Computed values

We ran transition-state theory on ωB97M-V//r²SCAN+rVV10 with a CCSD(T) cluster correction on the etch step (*O)3Si(OH) + H2O(g) → (*O)2Si(OH)2 + *OH (H2O breaking the Si-O back bond) on amorphous SiO2 with 4.1 OH per nm² (at a site where one Si atom starts bonded to O at 1.60, O at 1.63, O at 1.64, O at 1.64 Å, 1.45 nm² cell) (remark: r2SCAN+rVV10 missed its lab check on barriers; a higher saddle may lie on the way; one patch of a glass that a learned potential made; one site of one small amorphous model; the surface is metastable, as it has a lower form) and found that its log10 of the rate per empty site in s⁻¹ for gas-phase reactant at 1 Torr crossing the barrier at 25 °C is -17.9, its log10 of the rate per empty site in s⁻¹ for gas-phase reactant at 1 Torr crossing the barrier at 250 °C is -9.5, its log10 of the rate per empty site in s⁻¹ for gas-phase reactant at 1 Torr crossing the barrier at 600 °C is -5.0, its base-10 logarithm of the forward rate constant in s⁻¹ at 25 °C, with the adsorbed state as the initial state is -15.4, its base-10 logarithm of the forward rate constant in s⁻¹ at 250 °C, with the adsorbed state as the initial state is -3.5 and its base-10 logarithm of the forward rate constant in s⁻¹ at 600 °C, with the adsorbed state as the initial state is 2.8.

When the etch step CF3I(g) → CF3 (on 1 O) + I (on 2 Zn) (CF3I breaking its C-I bond) on bare a-InGaZnO<sub>4</sub> (A<sub>cell</sub> = 1.16 nm²) is calculated with transition-state theory on rev-vdW-DF2//r²SCAN+rVV10 (remark: not checked against measurements; one patch of a glass that a learned potential made), the log10 reaction rate (s⁻¹ per free site, from gas, 1 Torr, 250 °C) is -5.5, the log10 reaction rate (s⁻¹ per free site, from gas, 1 Torr, 600 °C) is -2.6, the log10 of the forward rate constant (s⁻¹) at 25 °C, starting from the adsorbed reactant is -13.8, the log10 of the forward rate constant (s⁻¹) at 250 °C, starting from the adsorbed reactant is -2.5 and the log10 of the forward rate constant (s⁻¹) at 600 °C, starting from the adsorbed reactant is 3.6.

We ran transition-state theory on HSE06-D3(BJ)//r²SCAN+rVV10 with a ωB97M-V cluster correction on the reaction C-H* + MoO2Cl2 → C-MoO2Cl* + HCl (ligand exchange on a hydrogen-ended surface) on diamond(111), with one H on each top C atom (0.88 nm² cell) (remark: not checked against measurements) and found that its base-10 logarithm of the per-site rate (s⁻¹, per free site) of barrier crossing from the gas at 1 Torr and 100 °C is -44.1, its base-10 logarithm of the per-site rate (s⁻¹, per free site) of barrier crossing from the gas at 1 Torr and 200 °C is -34.4, its base-10 logarithm of the per-site rate (s⁻¹, per free site) of barrier crossing from the gas at 1 Torr and 300 °C is -28.1 and its base-10 logarithm of the per-site rate (s⁻¹, per free site) of barrier crossing from the gas at 1 Torr and 400 °C is -23.6.

When the reaction Ge2H6(g) → GeH3* + GeH3* (dissociative adsorption; the two halves go to facing atoms of two dimer rows) at whichever two nearby dimer atoms give the lowest path (bare Si and bare Si) on clean Si(001)-2×1, strained by +1.5% in its plane (2.44 nm² cell) is calculated with transition-state theory on r²SCAN+rVV10 (remark: this method missed its lab check on barriers; a barrierless path may exist; a spin crossing wasn't calculated; the path was followed in a higher electronic state), the base-10 logarithm of the per-site rate (s⁻¹, per free site) of barrier crossing from the gas at 1 Torr and 400 °C is 2.1, the base-10 logarithm of the per-site rate (s⁻¹, per free site) of barrier crossing from the gas at 1 Torr and 600 °C is 2.2, the base-10 logarithm of the per-site rate (s⁻¹, per free site) of barrier crossing from the gas at 1 Torr and 800 °C is 2.3, the base-10 logarithm of the per-site rate (s⁻¹, per free site) of barrier crossing from the gas at 1 Torr and 1000 °C is 2.4, the base-10 logarithm of the rate constant (s⁻¹) at 400 °C, with the adsorbed state as the initial state is 9.2 and the base-10 logarithm of the rate constant (s⁻¹) at 600 °C, with the adsorbed state as the initial state is 10.0.

When the ligand transfer F* + BBr3 → Br* + BFBr2, which hands Br to a top Al atom (originally bonded to 3 O and 3 F) on F-terminated α-Al<sub>2</sub>O<sub>3</sub>(0001) (15.3 F/nm²) (1.37 nm² slab cell) is calculated with transition-state theory on r²SCAN+rVV10 (remark: this method missed its lab check on barriers; a surface atom is also pulled from its site), the log10 of the rate per empty site in s⁻¹ for gas-phase reactant at 1 Torr crossing the barrier at 150 °C is -28.3, the log10 of the rate per empty site in s⁻¹ for gas-phase reactant at 1 Torr crossing the barrier at 250 °C is -22.7, the log10 of the rate per empty site in s⁻¹ for gas-phase reactant at 1 Torr crossing the barrier at 350 °C is -18.8, the base-10 logarithm of the forward rate constant in s⁻¹ at 150 °C, with the adsorbed state as the initial state is -20.0, the base-10 logarithm of the forward rate constant in s⁻¹ at 250 °C, with the adsorbed state as the initial state is -13.8 and the base-10 logarithm of the forward rate constant in s⁻¹ at 350 °C, with the adsorbed state as the initial state is -9.5.

We ran transition-state theory on ωB97M-V//r²SCAN+rVV10 on the ligand transfer F* + BCl3 → Cl* + BFCl2, which hands Cl to a top Hf atom (originally bonded to 5 F and 3 O; already with 1 Cl in place of as many F) on fluorinated (-111) facet of m-HfO<sub>2</sub> carrying 18.3 F per square nanometre (1.31 nm² slab cell) (remark: r2SCAN+rVV10 missed its lab check on barriers; a lower path may exist; a surface atom is also pulled from its site; the starting surface has a lower form; the surface is metastable, as it has a lower form) and found that its log10 of the rate per empty site in s⁻¹ for gas-phase reactant at 1 Torr crossing the barrier at 150 °C is -7.3, its log10 of the rate per empty site in s⁻¹ for gas-phase reactant at 1 Torr crossing the barrier at 250 °C is -5.7, its log10 of the rate per empty site in s⁻¹ for gas-phase reactant at 1 Torr crossing the barrier at 350 °C is -4.6, its base-10 logarithm of the forward rate constant in s⁻¹ at 150 °C, with the adsorbed state as the initial state is -1.4, its base-10 logarithm of the forward rate constant in s⁻¹ at 250 °C, with the adsorbed state as the initial state is 1.0 and its base-10 logarithm of the forward rate constant in s⁻¹ at 350 °C, with the adsorbed state as the initial state is 2.7.

When the reaction H(g) + H* → H2(g) (abstraction by a radical) at a surface C atom on 4H-SiC(000-1):H (in-plane supercell area 0.98 nm²) is calculated with transition-state theory on ωB97M-V//r²SCAN+rVV10 with a CCSD(T) cluster correction (remark: r2SCAN+rVV10 missed its lab check on barriers), the base-10 logarithm of the per-site rate (s⁻¹, per free site) of barrier crossing from the gas at 1 Torr and 1100 °C is 4.7, the base-10 logarithm of the per-site rate (s⁻¹, per free site) of barrier crossing from the gas at 1 Torr and 1350 °C is 4.9 and the base-10 logarithm of the per-site rate (s⁻¹, per free site) of barrier crossing from the gas at 1 Torr and 1600 °C is 5.0.

We ran transition-state theory on HSE06-D3(BJ)//r²SCAN+rVV10 with a ωB97M-V cluster correction on the etch step (*N)2(*NH)SiF + HF(g) → (*N)2SiF2···*NH2 (HF adding across the Si-N back bond (to *NH)) on β-Si<sub>3</sub>N<sub>4</sub>(0001) surface with 6.0 OH groups and 6.0 NH groups per nm² (A<sub>cell</sub> = 1.50 nm²) (remark: r2SCAN+rVV10 missed its lab check on barriers; the surface is metastable, as it has a lower form) and found that its log10 reaction rate (s⁻¹ per free site, from gas, 1 Torr, 25 °C) is -12.7, its log10 reaction rate (s⁻¹ per free site, from gas, 1 Torr, 250 °C) is -6.3, its log10 reaction rate (s⁻¹ per free site, from gas, 1 Torr, 600 °C) is -2.8, its log10 of the forward rate constant (s⁻¹) at 25 °C, starting from the adsorbed reactant is -8.5, its log10 of the forward rate constant (s⁻¹) at 250 °C, starting from the adsorbed reactant is 0.3 and its log10 of the forward rate constant (s⁻¹) at 600 °C, starting from the adsorbed reactant is 5.0.

When the reaction Ge2H6(g) → Ge2H5* + H* (dissociative adsorption) at two bonded surface atoms (bare Ge and bare Ge) on otherwise hydrogen-terminated Ge(110) surface (in-plane supercell area 1.36 nm²) is calculated with transition-state theory on HSE06-D3(BJ)//r²SCAN+rVV10 with a ωB97M-V cluster correction (remark: r2SCAN+rVV10 missed its lab check on barriers), the base-10 logarithm of the per-site rate (s⁻¹, per free site) of barrier crossing from the gas at 1 Torr and 300 °C is -1.9, the base-10 logarithm of the per-site rate (s⁻¹, per free site) of barrier crossing from the gas at 1 Torr and 400 °C is -1.4, the base-10 logarithm of the per-site rate (s⁻¹, per free site) of barrier crossing from the gas at 1 Torr and 500 °C is -1.0, the base-10 logarithm of the rate constant (s⁻¹) at 300 °C, with the adsorbed state as the initial state is 4.8, the base-10 logarithm of the rate constant (s⁻¹) at 400 °C, with the adsorbed state as the initial state is 5.9 and the base-10 logarithm of the rate constant (s⁻¹) at 500 °C, with the adsorbed state as the initial state is 6.7.

We ran transition-state theory on r²SCAN+rVV10 on the ligand transfer F* + BCl3 → Cl* + BFCl2, which hands Cl to a top Al atom (originally bonded to 6 F) on α-AlF3(01-12) at its sixfold site (1.92 nm² cell) (remark: this method missed its lab check on barriers; a lower path may exist) and found that its log10 of the rate per empty site in s⁻¹ for gas-phase reactant at 1 Torr crossing the barrier at 150 °C is 2.3, its log10 of the rate per empty site in s⁻¹ for gas-phase reactant at 1 Torr crossing the barrier at 250 °C is 2.0 and its log10 of the rate per empty site in s⁻¹ for gas-phase reactant at 1 Torr crossing the barrier at 350 °C is 1.7.

We ran transition-state theory on rev-vdW-DF2//r²SCAN+rVV10 on the reaction SiH4(g) → SiH3* + H* (dissociative adsorption) at the two atoms of one dimer (bare Si and bare Si) on clean Si(001)-(2×1) with a single subsurface As dopant atom just under the site (in-plane supercell area 2.36 nm²) (remark: r2SCAN+rVV10 missed its lab check on barriers) and found that its base-10 logarithm of the per-site rate (s⁻¹, per free site) of barrier crossing from the gas at 1 Torr and 400 °C is 1.9, its base-10 logarithm of the per-site rate (s⁻¹, per free site) of barrier crossing from the gas at 1 Torr and 600 °C is 2.2, its base-10 logarithm of the per-site rate (s⁻¹, per free site) of barrier crossing from the gas at 1 Torr and 800 °C is 2.4, its base-10 logarithm of the per-site rate (s⁻¹, per free site) of barrier crossing from the gas at 1 Torr and 1000 °C is 2.6, its base-10 logarithm of the rate constant (s⁻¹) at 400 °C, with the adsorbed state as the initial state is 9.3 and its base-10 logarithm of the rate constant (s⁻¹) at 600 °C, with the adsorbed state as the initial state is 10.0.

We ran transition-state theory on r²SCAN+rVV10 on the reaction H2 → H* + H* (dissociative adsorption) on Mo(110)-(2×1)-O surface (0.5 ML, threefold hollow sites) (in-plane supercell area 1.12 nm²) (remark: this method missed its lab check on barriers) and found that its base-10 logarithm of the per-site rate (s⁻¹, per free site) of barrier crossing from the gas at 1 Torr and 100 °C is 5.3, its base-10 logarithm of the per-site rate (s⁻¹, per free site) of barrier crossing from the gas at 1 Torr and 200 °C is 4.9, its base-10 logarithm of the per-site rate (s⁻¹, per free site) of barrier crossing from the gas at 1 Torr and 300 °C is 4.8 and its base-10 logarithm of the per-site rate (s⁻¹, per free site) of barrier crossing from the gas at 1 Torr and 400 °C is 4.6.